{"compound": "low-density a-InGaZnO4 (ρ = 5.53 g/cm³)", "system": "O atom (bonded to 3 In and 1 Zn; 3.76 Å from the defect) at an O vacancy holding one H (charge -1; as H on metal; the missing O was bonded to 3 In and 1 Zn; nearest metals In at 1.7 Å, Zn at 2.0 Å, In at 2.5 Å, In at 2.7 Å and In at 2.8 Å)", "method": "LAK on r2SCAN geometries", "remark": "such values missed their lab check; a learned potential made the glass; it may ionize in a larger cell; metals trap two of the electrons, and in HSE06 such forms are almost never as stable as charge +1", "¹⁷O quadrupolar coupling constant C_Q [MHz]": -2.13}